1. WB4 in Immm, no. 71, point defect H_i (q = 0), 40-site supercell: DFT (r2SCAN) average DOS within approximately ±0.4 eV of the Fermi level 0.100 states/eV per atom
2. Al4Se3S in P3m1, no. 156, point defect Sn_Al (site 1 of 4), 1 of 16 replaced: PBEsol+D3 calculated largest energy gap near the Fermi level 0.715 eV, calculated energy gap between occupied and unoccupied states 0.000 eV
3. NaH4AsO5 in P21/m: DFT (PBEsol) average distance d_avg from As to the 4 nearest atoms 1.718 Å
4. Ge3SnSi2N8 in Pm: DFT (r2SCAN) E_f -0.4 eV/atom
5. ThSe2S in Pm: r2SCAN+D3(BJ) cell volume per atom 28 A^3/atom
6. SeS in C2, neutral Se-on-S antisite (site 2 of 2), 24-atom cell: PBE0@PBE calculated largest energy gap near the Fermi level 2.382 eV, calculated energy gap between occupied and unoccupied states 2.382 eV
7. Al10WTa in P312, no. 149, point defect v_Al (q = 0) (site 1 of 5), vs. pure elements, 36 atoms/cell: DFT (PBEsol) (remark: doubtful: it includes the strain energy of another functional's geometry) defect formation enthalpy ΔH_f 2.3 eV
8. Al4PAs3 in Cm, (010) surface, 7.9 Å film: DFT (PBEsol) electron affinity 4.0 eV